First-principles data

| crystal | case | functional | remark | IR intensity per cell from the dynamic dipole normal to the surface [km/mol] |
|---|---|---|---|---|
| α-cristobalite SiO<sub>2</sub>(101) with a single-silanol density of 4.9 nm⁻² | band of the Si-O stretch of OH bonded to Hf and Si (one mode per cell) at the reacting site after the step Hf-O-H* + SiMe3(NMe2) → Hf-O-SiMe3* + HNMe2 (earlier: HfCl4 binds at O-H and loses Cl as HCl, then H2O replaces the grafted group's Cl with OH, releasing HCl (three times)), 1.6 nm² surface cell | GGA-PBEsol | not checked against measurements; another conformer than in r2SCAN+rVV10; a dipole slope is far from the other methods'; the product may have lower forms | 72 |